Crystal & Symmetry & Theory & Remark & Highest Γ-point phonon frequency [cm-1] \\
\hline
CaPdF6 & R-3 & DFT (PBE) & without LO-TO splitting & 561 \\
AlB2N2P & Cm & PBE+D3(BJ) & without LO-TO splitting & 1379 \\